- Ir (Fm-3m), A-step kink (close-packed edge, square microfacet) on (111) terraces, average over 10-fold coordinated Ir atoms (neighbors within 3.25 Å) on unreconstructed vicinal (15 13 23) with 8.9 Å wide terraces and 12.2 Å between kinks: PBEsol displacement Δz from the ideal bulk site along the outward normal of the vicinal surface 0.06 angstrom, mean signed deviation of bond lengths from their bulk values 0.1 %, εd − EF (occupied states only) -3.27 eV